Computed values

Q: What does r²SCAN give for an O atom (bonded to 3 In and 1 Zn at 2.01 to 2.36 Å) in In-Ga-Zn oxide (amorphous, 10:1:1 metal atomic ratio) (defect-free, quenched sample 1) (remark: such values missed their lab check; a learned potential made the glass)?
A: The ¹⁷O quadrupole coupling C_Q (eQV_zz/h) is -2.70 MHz and the η (EFG) is 0.41.